Simulation summary

* K3NaFeCl6 (space group R-3c, No. 167): PBEsol calculated width of the largest electronic gap close to E_F 1.273 eV, calculated ε(lowest unoccupied) − ε(highest occupied) 0.000 eV
* Pb2SrCaTe4 (space group P2/m, No. 10): HSE06 heat of formation -1.2 eV/atom